First-principles data

[r²SCAN+rVV10] La5AsTe4 [#139]: formation energy from the elements = -1.85 eV per atom
[r²SCAN] La2Y3Ni2 [#12]: volume per atom = 27.2 Å3/atom
[r²SCAN] LaY2Rh [#63]: average atomic basin volume of lanthanum from Bader analysis = 31.4 Å^3, average atomic basin volume of yttrium from Bader analysis = 24.6 Å^3, average atomic basin volume of rhodium from Bader analysis = 35.2 Å^3
[r²SCAN] MgNiRuP2 [#119]: bare intraband plasma frequency ħω_p = 2.78 eV, lowest bare plasma energy over all polarisations = 2.16 eV, lowest-energy plasmon = 20.98 eV, negative of the ratio of the real to the imaginary part of the permittivity at 633 nm = 0.18, absorptance averaged over the solar spectrum in the opaque limit = 48 %, visible light transmittance of a 10 nm film = 35 %
[r²SCAN] MgNiB4 [#65]: minimum B–B interatomic distance = 1.70 angstrom, first-neighbor distance r(Ni–B) = 2.13 angstrom, first-neighbor distance r(Mg–B) = 2.48 angstrom
[r²SCAN+rVV10] Ta2PtS5 [#63]: electronic density of states N(EF) with SO coupling = 0.10 per eV per atom, atomisation energy per atom including spin-orbit effects = 5.52 eV per atom
[r²SCAN+SOC] LaFeSi2 [#63]: magnetocrystalline anisotropy constant = 0.12 MJ/m³, magnetocrystalline anisotropy (MCA) = 0.054 meV per magnetic atom
[r²SCAN] Y2CoZn [P21/m]: Y 4d partial density of states at the Fermi level per eV per Y atom = 0.75, Co 3d partial density of states at the Fermi level per eV per Co atom = 0.75, Zn 3d partial density of states at the Fermi level per eV per Zn atom = 0.013
[r²SCAN+rVV10] Ca2Ni [#12]: formation energy from the elements = -0.01 eV per atom
[r²SCAN] Sc2ZrN2 [#166]: first-neighbor distance r(Sc–N) = 2.20 angstrom, first-neighbor distance r(Zr–N) = 2.31 angstrom
[r²SCAN] CrNi5Al6 [Cmmm]: g(EF) = 0.36 per eV per atom
[r²SCAN] Mg2NiZn3 [R-3m]: wavelength of the dip in reflectivity = 620 nm, dip reflectance = 61 %